Computed values

tetragonal BeMoO₄ (space group I-4) by HSE -> theoretical direct band gap 5.62 eV, theoretical band gap in the presence of spin-orbit coupling 5.62 eV
Y4C7 (space group P21/c) by r²SCAN -> bulk modulus B_0 121 GPa
orthorhombic Y₂Sc₃Si₄ (space group Pnma) by DFT-LDA -> E_f -0.92 eV per atom
Ho2Ni2Cu (space group Immm), (001) surface, no spin by r²SCAN -> vacuum work function 2.79 eV
cubic ZrIr₂Zn (space group Fm-3m) by r²SCAN -> shear modulus 87 GPa, Young's modulus E 232 GPa
orthorhombic Y₂CoRuGa₂ (space group Pmc2₁) by r²SCAN -> shear modulus 43 GPa, Young's modulus E 113 GPa
dolomite-type MnSn(BO₃)₂ by r²SCAN+U -> theoretical direct band gap 3.13 eV
orthorhombic Ti₃TaSiB₇ (space group Cmcm) by r²SCAN -> density 6.39 g/cm³, decomposition energy ΔE_d (compound minus competing phases) 26 meV per atom, energy of cohesion 6.80 eV per atom, DOS at the Fermi level 0.13 per eV per atom
tetragonal Al₂VO₄ (space group P4₁22) by r²SCAN+U -> magnetic moment per atom 0.00 Bohr magnetons per atom
monoclinic Sc₃Zr₃Ni₂ (space group Cm) by r²SCAN -> shear modulus 34 GPa, Young's modulus E 91 GPa
GaCr2O5 (space group Cmcm) by r²SCAN+rVV10 -> magnetic moment per atom 0.62 Bohr magnetons per atom
cubic Nb₁₃N₁₆ (space group Pm-3n) by r²SCAN -> shear modulus 158 GPa, Young's modulus E 400 GPa
monoclinic SrLa₇Cr₄Ru₄O₂₄ (space group Pm) by r²SCAN -> theoretical energy band gap 0.00 eV
Ba3Nb2O6N (space group I4/mmm) by r²SCAN (remark: the magnetic order is undecided) -> site magnetic moment (max.) 0.17 μB, saturation magnetisation μ_0M_s 0.04 T, abs((N_↑ − N_↓)/(N_↑ + N_↓)) at E_F 40 %
trigonal Cd₃Sn₂TeI₄Br₄ (space group P-3m1), hydrogen in an interstitial position (Hᵢ) by the study of a defect (r²SCAN+rVV10, against HSE06's band edges) -> energy of formation of the defect with the Fermi energy at the gap centre, in the growth limit that favours it 1.34 eV
Na4Mg4RhBi3 (space group C2/m) by r²SCAN -> atomic volume 27.0 Å³/atom
trigonal La₅Ni₂PtGa₂Si₃BrF (space group P3m1) by r²SCAN+rVV10 (remark: the magnetic order is undecided) -> site magnetic moment (max.) 0.20 μB, saturation magnetisation μ_0M_s 0.02 T, abs((N_↑ − N_↓)/(N_↑ + N_↓)) at E_F 13 %, magnetic energy difference ΔE = E_other − E_FM (lowest-energy other order) 0.0 meV per magnetic atom
Lu2FeIr5B2 (space group P4/mbm), (101) surface by r²SCAN -> γ_surf 2.42 J/m2
rhombohedral In₂SeS₂ (space group R3m) by r²SCAN -> bulk modulus B_0 27 GPa
trigonal HfTi₂C₃ (10-12) surface (space group P-3m1) by r²SCAN (remark: on (10−12), N next to Hf, H to C) -> r²SCAN co-adsorption energy of adjacent NH₃ fragments -0.59 eV
orthorhombic ZrRhGe₂ (001) surface (space group Pbam) by r²SCAN -> ΔE_ads(H₂O) at the r²SCAN level -1.20 eV, ΔE_ads(NH₃) at the r²SCAN level -1.35 eV, adsorption energy of H₂O relative to that of NH₃ at the r²SCAN level 0.15 eV
orthorhombic NaPt₂Al (space group Cmcm) by r²SCAN+rVV10 -> magnetic moment per atom 0.00 Bohr magnetons per atom
monoclinic AuTi₆O₁₂Cl (space group C2/c) by HSE -> magnetic moment per atom 0.00 Bohr magnetons per atom
orthorhombic Ba₄GeO (201) surface (space group Cmcm) by r²SCAN -> vacuum work function 2.33 eV